Within hybrid DFT (HSE06), a Ba atom occupying an Al lattice site in monoclinic ScAl₇N₈ (space group Cm) (alloy with ordered site occupancy, 2a crystallographic site with 4 adjacent nitrogen atoms, 1.91 Å away on average, μi set to the energy per atom of each pure element) (remark: a lower state may be missing; not checked against measurements) is found to have a formation energy at the VBM for charge state -1 of 8.23 eV. The band of the bend of GeH bonded to Ge and two Si (2 modes per cell) at the reacting site before the step Br* + H* → HBr(g) (at the two atoms of one dimer (Ge-Br and Ge-H)) on otherwise H-covered Si(001)-2×1 (2.4 nm² cell) was studied in DFT (PBEsol) (remark: not checked against measurements), where its IIR per cell (E ⊥ surface) equals 0.0 km/mol. H₂(ads) → 2 H(ads) on the Ru(10-15) surface with a preadsorbed dmbd coverage of 1.8 nm⁻² (1.69 nm² cell, dmbd: 2,3-dimethylbutadiene) was studied in harmonic transition-state theory on r²SCAN+rVV10//rev-vdW-DF2 (remark: the same calculation in rev-vdW-DF2 missed its lab check on clean surfaces' barriers; an adsorbed state may be short-lived; it may split as it lands; no saddle was found on the path), where its lg(k_fwd/s⁻¹) at 200 °C equals 13.0, its lg(k_fwd/s⁻¹) at 300 °C equals 13.1 and its lg(k_fwd/s⁻¹) at 400 °C equals 13.1. A Rh atom occupying a Ti lattice site in tetragonal SrTiO₃ (space group I4/mcm) (charge +1, spin 1, about C1 symmetry, nucleus: O with 1 Ti at 1.92 Å, 1 Rh at 1.99 Å and 2 Sr at 2.71 Å, 1.99 Å from the atom with the most spin) was studied in hybrid DFT (HSE06) (remark: some of the distortion may be the host's own), where its ¹⁷O A_iso equals -0.10 MHz, its electron–nuclear dipolar coupling constant T for ¹⁷O (A∥ = A_iso + 2T) equals -2.49 MHz, its e²qQ/h for ¹⁷O equals -5.58 MHz, its η equals 0.13, its site spin magnetisation (Voronoi-cell integration) equals 0.018 electrons and its p-orbital spin population in the atom's PAW sphere equals 0.012 electrons.